crystal & symmetry & system & theory & energy relative to the unstrained cell [meV/atom] & uniaxial stress, positive in tension [GPa] \\
\hline
ordered Si0.5Ge0.5 & R-3m & -1% strain applied along the [11-20] axis & GFN1-xTB (tight binding) & 0.810 & -1.081 \\